Cs6GaSb3 (P21/m), (10-1) surface, ending in Cs over 2 Cs, Sb, Cs and 2 Sb by r2SCAN+rVV10 => onset of empty surface states below the bulk CB edge 0.26 eV, mean tensile surface stress (τ_11 + τ_22)/2 0.3 N/m
perovskite CuSeO₃(101) surface (Pnma), terminated by O over 2 Se, 2 O and 2 O by r2SCAN meta-GGA => onset of empty surface states below the bulk CB edge 0.24 eV, mean tensile surface stress (τ_11 + τ_22)/2 1.1 N/m
K₃HSe₂O₈(100) surface (C2/c), terminated by K over 2 O by r2SCAN meta-GGA => onset of empty surface states below the bulk CB edge 0.16 eV, mean tensile surface stress (τ_11 + τ_22)/2 -0.1 N/m
AgCu₂TaSe₄(100) surface (P-42m), terminated by half a plane of Cu over 2 Se by r2SCAN+rVV10 => onset of empty surface states below the bulk CB edge 0.17 eV, mean tensile surface stress (τ_11 + τ_22)/2 0.0 N/m
BaNiPdO₄(101) surface (Imma), terminated by half a plane of Ni over Ba by r2SCAN+U => onset of empty surface states below the bulk CB edge 0.14 eV, mean tensile surface stress (τ_11 + τ_22)/2 0.8 N/m
YNb₃S₆(10-10) surface (P6₃/mcm), terminated by NbS₂ over YNbS₂ by r2SCAN meta-GGA => onset of empty surface states below the bulk CB edge 0.32 eV, mean tensile surface stress (τ_11 + τ_22)/2 0.4 N/m
AlAs(100) surface, terminated by half a plane of Al over As by r2SCAN meta-GGA => onset of empty surface states below the bulk CB edge 0.58 eV, mean tensile surface stress (τ_11 + τ_22)/2 -0.1 N/m
Ba3GeO5 (I4/mcm), (101) surface, ending in half a plane of O over O and Ba by r2SCAN meta-GGA => onset of empty surface states below the bulk CB edge 0.69 eV, mean tensile surface stress (τ_11 + τ_22)/2 0.3 N/m
In6MoO12 (R-3), (11-20) surface, ending in In over O, O, In and O by r2SCAN meta-GGA => onset of empty surface states below the bulk CB edge 0.19 eV, mean tensile surface stress (τ_11 + τ_22)/2 0.3 N/m
Li₈Bi₂PdO₁₀(010) surface (C2/m), terminated by Li₈Bi₂PdO₁₀ over Li₈Bi₂PdO₁₀ by r2SCAN meta-GGA => onset of empty surface states below the bulk CB edge 0.19 eV, mean tensile surface stress (τ_11 + τ_22)/2 0.9 N/m
zinc-blende BeSe (F-43m), (110) surface, ending in BeSe over BeSe by r2SCAN meta-GGA => onset of empty surface states below the bulk CB edge 0.29 eV, mean tensile surface stress (τ_11 + τ_22)/2 0.5 N/m
BiCrO₃(100) surface (Pnma), terminated by 2 O over Bi by r2SCAN+U => onset of empty surface states below the bulk CB edge 0.57 eV, mean tensile surface stress (τ_11 + τ_22)/2 1.8 N/m
GeSiS3 (P21/c), (110) surface, ending in Ge over 2 S by r2SCAN+rVV10 => onset of empty surface states below the bulk CB edge 0.30 eV, mean tensile surface stress (τ_11 + τ_22)/2 0.1 N/m
SrZr(BO₃)₂(01-12) surface (R-3), terminated by O over B, O, O and SrZr by r2SCAN meta-GGA => onset of empty surface states below the bulk CB edge 0.15 eV, mean tensile surface stress (τ_11 + τ_22)/2 0.4 N/m
Ba₃In₄O₉(10-11) surface (R32), terminated by 2 O over Ba by r2SCAN meta-GGA => onset of empty surface states below the bulk CB edge 0.12 eV, mean tensile surface stress (τ_11 + τ_22)/2 0.9 N/m
BaP₈(100) surface (P-1), terminated by P over P by r2SCAN meta-GGA => onset of empty surface states below the bulk CB edge 0.33 eV, mean tensile surface stress (τ_11 + τ_22)/2 0.4 N/m
YScO₃(0001) surface (R-3), terminated by Y over 3 O by r2SCAN meta-GGA => onset of empty surface states below the bulk CB edge 1.84 eV, mean tensile surface stress (τ_11 + τ_22)/2 0.1 N/m
BiCuO₃(100) surface (Pnma), terminated by Bi over 2 O by r2SCAN meta-GGA => onset of empty surface states below the bulk CB edge 0.17 eV, mean tensile surface stress (τ_11 + τ_22)/2 0.1 N/m
K3BAs2 (C2/c), (110) surface, ending in As over K by r2SCAN+rVV10 => onset of empty surface states below the bulk CB edge 0.13 eV, mean tensile surface stress (τ_11 + τ_22)/2 -0.1 N/m
MnGa₂TeO₈(010) surface (Cmmm), terminated by 2 O over MnGa₂TeO₄ by r2SCAN+U => onset of empty surface states below the bulk CB edge 0.24 eV, mean tensile surface stress (τ_11 + τ_22)/2 1.7 N/m
Tl2Fe3S4 (Ibam), (123) surface, ending in 2 Fe over Fe by r2SCAN meta-GGA => onset of empty surface states below the bulk CB edge 0.20 eV, mean tensile surface stress (τ_11 + τ_22)/2 0.1 N/m
ilmenite NiTiO3 (R-3), (0001) surface, ending in Ni over 3 O by r2SCAN+U => onset of empty surface states below the bulk CB edge 0.56 eV, mean tensile surface stress (τ_11 + τ_22)/2 -1.8 N/m
MgAl2O4 (Cmcm), (130) surface, ending in MgO over 2 O by r2SCAN meta-GGA => onset of empty surface states below the bulk CB edge 1.62 eV, mean tensile surface stress (τ_11 + τ_22)/2 4.4 N/m
Mn₃SiO₄F₂(010) surface (Pnma), terminated by Mn over F by r2SCAN+U => onset of empty surface states below the bulk CB edge 0.11 eV, mean tensile surface stress (τ_11 + τ_22)/2 0.5 N/m
BaY₂O₄(100) surface (Pnma), terminated by half a plane of Ba over O by r2SCAN meta-GGA => onset of empty surface states below the bulk CB edge 1.22 eV, mean tensile surface stress (τ_11 + τ_22)/2 0.5 N/m
CuIrSiS₄(101) surface (Imma), terminated by half a plane of Si over Cu by r2SCAN meta-GGA => onset of empty surface states below the bulk CB edge 1.27 eV, mean tensile surface stress (τ_11 + τ_22)/2 -0.3 N/m
SrZn₂N₂(10-10) surface (P-3m1), terminated by half a plane of Sr over ZnN by r2SCAN meta-GGA (remark: The ionisation energy lies outside the usual range, so it may be wrong) => onset of empty surface states below the bulk CB edge 0.49 eV, mean tensile surface stress (τ_11 + τ_22)/2 1.5 N/m
ordered Ga₀.₅Al₀.₅P(001) surface (P-4m2), terminated by half a plane of Ga over P by r2SCAN meta-GGA => onset of empty surface states below the bulk CB edge 0.68 eV, mean tensile surface stress (τ_11 + τ_22)/2 -0.2 N/m
Ca₂PO₃N(001) surface (Pnma), terminated by Ca over 2 O by r2SCAN meta-GGA => onset of empty surface states below the bulk CB edge 1.59 eV, mean tensile surface stress (τ_11 + τ_22)/2 0.6 N/m
La₂NCl₃(110) surface (Ibam), terminated by half a plane of Cl over Cl by r2SCAN meta-GGA => onset of empty surface states below the bulk CB edge 0.14 eV, mean tensile surface stress (τ_11 + τ_22)/2 0.3 N/m
BeZnSn2As4 (I-42m), (101) surface, ending in half a plane of Zn over As by r2SCAN meta-GGA => onset of empty surface states below the bulk CB edge 0.12 eV, mean tensile surface stress (τ_11 + τ_22)/2 1.5 N/m
MgZnMnF6 (P-31c), (10-10) surface, ending in half a plane of Mn2F4 over MgZnF4 by r2SCAN+U => onset of empty surface states below the bulk CB edge 0.13 eV, mean tensile surface stress (τ_11 + τ_22)/2 -0.4 N/m